Calculated properties

Within transition-state theory on r2SCAN+rVV10, the reaction MoO2Cl2 → MoO2Cl* + Cl* at a full inhibitor layer of aniline (bound by aniline → C6H6N* + ½ H2; 4.0 per nm²) on Ru(0001) + (2×2)-O_hcp at θ = 1/4 (1.76 nm² cell, gas at 10 Pa) (remark: not checked against measurements; from a constrained structure, not a true saddle; the inhibitors move aside, over an unknown barrier; the product can fall back, so it assumes a further step that takes 1 s; the top may be a constrained point on the way into the layer; with estimated vibrations) is found to have a log10 of the net rate per site in s⁻¹, ignoring competing reactions (250 °C) of -14.6, a log10 of the net rate per site in s⁻¹, ignoring competing reactions (400 °C) of -14.3 and a log10 of the net rate per site in s⁻¹, ignoring competing reactions (550 °C) of -14.1.
The reaction N-H* + Hf(MeCp)2Me(OMe) → N-Hf(MeCp)2Me* + MeOH (Hf(MeCp)2Me(OMe) = methoxo(methyl)bis(methylcyclopentadienyl)hafnium) on non-crystalline Si₃N₄ with areal densities of 4.3 F and 4.3 NH per square nanometre (1.16 nm² cell, gas at 10 Pa) was studied in transition-state theory on ωB97M-V//r2SCAN+rVV10 (remark: r2SCAN+rVV10 missed its lab check on sticking probabilities; its edge-sharing tetrahedra may be unusually reactive; one patch of a glass that a learned potential made; the slab has a lower form; with estimated vibrations), where its Arrhenius activation energy of the reaction from the adsorbed state (250 °C) equals 1.15 eV, its log10 of the rate constant of the reaction from the adsorbed state in s⁻¹ (250 °C) equals 0.3, its log10 of the reverse rate constant in s⁻¹ (250 °C) equals 5.2 and its log10 of the reaction probability per collision (250 °C) equals -8.7.
Within optB88-vdW//r2SCAN+rVV10, the reaction Ru(dmpd)* + H2 → RuH(dmpd)* + H* (with that H on an atom that held the fragment) on amorphous Ta2O5 with 4.7 OH per nm², carrying the product of O-H* + Ru(dmpd)2 → O-Ru(dmpd)* + Hdmpd (1.27 nm² cell) (remark: not checked against measurements; a lower path may exist; an unconfirmed saddle; one patch of a glass that a learned potential made; the adsorbed and transition states count from slightly different forms of the surface; the precursor's own reaction is doubtful; the slab has a lower form) is found to have an activation barrier (from the adsorbed state) of 1.15 eV.
Within rev-vdW-DF2//r2SCAN+rVV10, the reaction O-H* + Ru(EtCp)2 → O-Ru(EtCp)* + EtCpH (Ru(EtCp)2 = bis(ethylcyclopentadienyl)ruthenium) at a full inhibitor layer of acetic acid (bound by AcOH + OH* → C2H3O2* + H2O; 4.1 per nm²), less one molecule per cell, on amorphous MoO₃ slab with a surface OH density of 4.1 per nm², modeling the native oxide on molybdenum (1.46 nm² cell) (remark: not checked against measurements; a structure isn't fully relaxed; one patch of a glass that a learned potential made; the reference layer relaxed to a lower form) is found to have a reaction energy (from the separated reactants to the adsorbed products) of 0.01 eV and a reaction energy (from the separated reactants to the separated products) of 1.54 eV.
Tetrakis(dimethylamido)hafnium adsorbed on a full inhibitor layer of bis(dimethylamino)dimethylsilane (bound by SiMe2(NMe2)2 + H* → SiC4H12N* + C2H7N; 2.8 per nm²), less one molecule per cell, on wz-CoO(0001) with 5.7 bridging OH nm⁻², as a model of the native oxide on cobalt (1.40 nm² cell) was studied in transition-state theory on HSE06-D3(BJ)//r2SCAN+rVV10 (remark: not checked against measurements; with estimated vibrations), where its Arrhenius activation energy of molecular desorption (250 °C) equals 0.74 eV, its log10 of the rate constant of molecular desorption in s⁻¹ (150 °C) equals 10.3 and its log10 of the rate constant of molecular desorption in s⁻¹ (250 °C) equals 12.0.
Within r2SCAN+rVV10, an inhibitor layer of butanethiol (bound by BuSH → C4H9S* + ½ H2) on pristine NiAl(110) (0.92 nm² cell, 1.1 molecules per nm²) is found to have a fraction of the surface covered by the molecules' van der Waals spheres of 0.32, a diameter of the widest opening of 5.7 Å and a mean height of the molecules' top atoms above the surface of 4.9 Å.
Within transition-state theory on optB88-vdW//r2SCAN+rVV10, the reaction Hf(NMe2)4 → HfC8H24N4(H)* (in which the surface's O-H bond parts, with what it took from the surface in brackets; Hf(NMe2)4 = tetrakis(dimethylamido)hafnium) at a full inhibitor layer of benzoic acid (bound by PhCOOH + OH* → C7H5O2* + H2O; 5.0 per nm²) on amorphous HfO2 with 6.7 OH per nm² (1.19 nm² cell, gas at 10 Pa) (remark: not checked against measurements; a surface atom is drawn up, over an unknown barrier; from a constrained structure, not a true saddle; one patch of a glass that a learned potential made; the final products' energy is unknown; with estimated vibrations) is found to have a log10 of the net rate per site in s⁻¹, ignoring competing reactions (150 °C) of -40.3, a log10 of the net rate per site in s⁻¹, ignoring competing reactions (250 °C) of -33.6 and a log10 of the net rate per site in s⁻¹, ignoring competing reactions (350 °C) of -29.1.
The reaction O-H* + HfCp(NMe2)3 → O-Hf(NMe2)3* + CpH (HfCp(NMe2)3 = (cyclopentadienyl)tris(dimethylamido)hafnium) on a-InGaZnO₄ with an OH site density of 6.9 sites/nm² (1.16 nm² cell, gas at 10 Pa) was studied in transition-state theory on r2SCAN+rVV10 (remark: this method missed its lab check on sticking probabilities; a higher saddle may lie on the way; crowded by its periodic images; one patch of a glass that a learned potential made; the slab has a lower form), where its Arrhenius activation energy of the reaction from the adsorbed state (250 °C) equals 0.88 eV, its log10 of the prefactor of the reaction from the adsorbed state in s⁻¹ (250 °C) equals 14.8, its log10 of the rate constant of the reaction from the adsorbed state in s⁻¹ (250 °C) equals 6.3, its log10 of the reverse rate constant in s⁻¹ (250 °C) equals 7.3 and its log10 of the reaction probability per collision (250 °C) equals 0.0.
Within rev-vdW-DF2//r2SCAN+rVV10, the reaction [C5H7O2]* + MoF6 → F* + [C5H7O2]MoF5* at a full inhibitor layer of acetylacetone (enol) (bound by Hacac → C5H7O2* + ½ H2; 3.3 per nm²) on bare Mo(110) (1.54 nm² cell) (remark: not checked against measurements; the adsorbed precursor is ionized, so this holds only at about one per cell) is found to have an activation barrier (from the adsorbed state) of 2.93 eV.
Within r2SCAN+rVV10, the reaction [C8H17O3P]H* + MoO2Cl2 → [C8H17O3P]MoO2Cl* + HCl at a full inhibitor layer of octylphosphonic acid (bound by OctPO3H2 + OH* → PC8H18O3* + H2O; 4.1 per nm²) on a-SiO₂ with an OH site density of 4.1 sites/nm² (1.45 nm² cell) (remark: not checked against measurements; a chelated product may be lower; one patch of a glass that a learned potential made; the slab has a lower form) is found to have a reaction energy (from the separated reactants to the adsorbed products) of 0.12 eV.
The reaction RuCp2 → C10H9Ru* + H* (by C-H scission; RuCp2 = bis(cyclopentadienyl)ruthenium) on bare NiSi(010), in the setting Pnma, whose b is the shortest axis (1.13 nm² cell) was studied in optB88-vdW//r2SCAN+rVV10 (remark: r2SCAN+rVV10 missed its lab check on barriers; a higher saddle may lie on the way; crowded by its periodic images; the adsorbed molecule has a nearly broken bond; the slab has a lower form), where its activation barrier (from the adsorbed state) equals 1.47 eV.
Within transition-state theory on optB88-vdW//r2SCAN+rVV10, bis(cyclopentadienyl)dimethylhafnium adsorbed on a full inhibitor layer of butanethiol (bound by BuSH → C4H9S* + ½ H2; 6.1 per nm²) on bare W(110) (1.48 nm² cell) (remark: not checked against measurements; with estimated vibrations) is found to have a log10 of the rate constant of molecular desorption in s⁻¹ (150 °C) of 12.0.